- trigonal Ga₅AlSb₆ in P3m1, #156: PET-OMAD-S (machine-learned potential) ΔH_f -0.12 eV atom⁻¹
- tetragonal Ga₂AlNAs₂ in I4̄m2, #119: DFT-PBEsol density 4.966 g/cm³, average nearest-neighbor distance ⟨d_NN⟩ 2.247 Å, lattice parameter along the a axis 3.744 Å, c 15.76 Å, mean N-site bond distance (CN = 4) 2.097 Å